formula	symmetry	method	result
AgPdS4Sn	Imma, orthorhombic	HSE	sizes of the largest moments within atomic spheres (Pd) 0.42 μB; sizes of the largest moments within atomic spheres (S) 0.14 μB
CaGa2La2Pd4	C2/m, monoclinic	r²SCAN	volume 22 Å³/atom
Co9HfSc2	R-3m, rhombohedral	r²SCAN	nearest neighbours (Co–Co) 2.39 Å; nearest neighbours (Hf–Co) 2.77 Å; nearest neighbours (Sc–Co) 2.78 Å
LaNp3Rb4S8	R-3m, rhombohedral	r2SCAN+rVV10	hole mass (in the ab plane) 1.1 m_e; hole mass (along c) 19 m_e